Simulation summary

- Bi2Sb2Te3Se3, two-dimensional (2D) nanosheet: PET-OMat-S (machine-learned potential) E_mix (reference: BiSbTe3 and BiSbSe3 sheets of the same type) 12.29 meV per atom
- BiSbTe2Se, two-dimensional (2D) nanosheet: PET-OMat-S (machine-learned potential) E_mix (reference: BiSbTe3 and BiSbSe3 sheets of the same type) 13.12 meV per atom